When interstitial C near the SiO2 interfaces with the +c and −c polar faces of 4H-SiC (interface model 3) (0.6 Å into the amorphous SiO2 from interface 2, the C face, (000-1), of 4H-SiC against SiO2, bonded to 1 C + 1 O at charge +2, bonded to 1 C + 1 H + 1 O + 1 Si at charge -2) is calculated with r2SCAN (remark: one site in one model; a metastable level in HSE06; includes a wider rearrangement of the stack; the same calculation in HSE06 missed its lab check), the transition level above valence band of 4H-SiC (+2/+1) is 0.53 eV and the transition level above valence band of 4H-SiC (+1/0) is 0.06 eV.